Compound & Space group & Case & Theory & Remark & Result \\
\hline
Chevrel-phase Mo$_6$NaSe$_8$ & - & +2.4% biaxial strain parallel to (0001) & PBEsol & - & relative change in the (0001) interplanar spacing -1.062 % \\
trigonal InPN$_2$ & P3m1 & with the lattice vectors of InBN$_2$ & PBE & - & near-Fermi-level density of states (DOS, window half-width ≈ 0.2 eV) 0.452 states/eV per atom; mean carrier speed at the Fermi energy 3.198 10⁵ m/s \\
rhombohedral Al$_2$YLaO$_6$ & R32 & ε$_{biax}$ = +2.4% in the (0001) plane, all other strains zero & PBEsol & - & conduction-band effective mass 1.48 m0 \\
trigonal Bi$_2$Y$_2$AsCl & P3m1 & - & PBE+D3(BJ) & - & lattice constant a 3.894 angstrom; c lattice constant 26.38 angstrom; volumetric mass density 6.771 g cm⁻³; avg. NN distance r$_{NN}$ 2.963 angstrom \\
tetragonal Sr$_2$Cs$_5$As$_3$ & I4/mmm & ε$_{biax}$ = +1.5% in the (100) plane, all other strains zero & PBE & doubtful: the gap is so narrow that the bands may be crossed or inverted & calculated band gap 0.02 eV \\
rhombohedral Ga$_2$AsSb & R3m & +4.5% [0001] uniaxial strain & CHGNet 0.3.0 (machine-learned potential) & - & E(ε) − E(0) 4.624 meV atom⁻¹; uniaxial stress (+ tensile, − compressive) 1.241 GPa \\
trigonal HgGeN$_2$ & P3m1 & - & PET-MAD-S 1.6 (machine-learned potential) & - & V/N 13.8 A^3/atom \\
rhombohedral perovskite lanthanum gallate & - & ε$_{biax}$ = +1.5% in the (0001) plane, all other strains zero & PET-OMAD-S (machine-learned potential) & - & E(ε) − E(0) 6.323 meV atom⁻¹; mean in-plane stress σ$_∥$ (positive = tensile) 5.220 GPa \\
monoclinic SnPTe$_3$ & P2$_1$/c & - & PW91 & - & conduction-band effective mass 0.34 m0 \\
spinel zinc thiochromite & - & - & PW91 & - & calculated band gap 0.29 eV \\
orthorhombic AlB$_7$P$_8$ & Pmm2 & pressure: 1 GPa & r2SCAN+D3(BJ) & - & lattice constant a 3.264 angstrom; lattice parameter b 14.08 angstrom; c lattice constant 5.743 angstrom; volumetric mass density 2.204 g cm⁻³; avg. NN distance r$_{NN}$ 1.876 angstrom; distance from boron to the closest atom in its first coordination shell 1.728 angstrom \\
cubic strontium selenate & F$\bar{4}$3m & with the lattice vectors of BaSeO$_4$ & PBE & - & calculated smallest direct gap 2.877 eV \\
hexagonal SnGaMn$_6$ & P$\bar{6}$m2 & FM & AM05 & doubtful: it includes the strain energy of another functional's geometry & ΔH$_f$ 0.08 eV atom⁻¹ \\
orthorhombic zirconium titanate & Cmmm & -1.6% biaxial strain parallel to (100) & rigid-ion Morse (force field) & - & V/N 11.4 A^3/atom \\
trigonal Ni$_2$Ir$_3$Cu & P3m1 & - & PET-OMat-S (machine-learned potential) & - & ΔH$_f$ 0.10 eV atom⁻¹ \\
tetragonal GaMg$_6$LiO$_8$ & P4/mmm & -1% [110] uniaxial strain & PBE & - & ⟨ε$_⊥$⟩ 0.183 % \\
hexagonal NbVC$_2$ & P$\bar{6}$m2 & - & PBE & - & near-Fermi-level density of states (DOS, window half-width ≈ 0.2 eV) 0.766 states/eV per atom; mean carrier speed at the Fermi energy 2.881 10⁵ m/s; spin polarization near the Fermi level 4.50 %; maximum atom-resolved spin moment 0.515 μB \\
trigonal Ta$_2$HfN$_3$ & P$\bar{3}$m1 & - & AM05 & - & V/N 10.7 A^3/atom \\
tetragonal GaKSe$_2$ & I$\bar{4}$2d & - & PBEsol+D3 & - & conduction-band effective mass 0.26 m0 \\
LiBa3VO6 & R-3c & - & PBE+U & - & V/N 15.5 A^3/atom \\
orthorhombic PbLi$_2$O$_2$ & P2$_1$2$_1$2$_1$ & - & PBEsol & - & harmonic average of the effective mass of holes over crystal directions 0.973 m0; VRH shear modulus G 21.30 GPa; polycrystalline Young's modulus (Hill) 54.24 GPa; Poisson's ratio (Hill) 0.273; longitudinal wave speed c$_L$ in a polycrystal 3.285 km s⁻¹ \\
InAlS3 & P63/mmc & -1% uniaxial strain along [11-20] & AM05 & - & calculated smallest direct gap 1.193 eV \\
orthorhombic titanium orthosilicate & Cmmm & - & SevenNet-l3i5 (machine-learned potential) & without LO-TO splitting & maximum zone-center phonon frequency (no LO-TO splitting) 794 1/cm \\
rhombohedral Hf$_3$Si$_4$C$_3$Ge$_4$ & R3m & - & r2SCAN+rVV10 & - & ΔH$_f$ 0.18 eV atom⁻¹ \\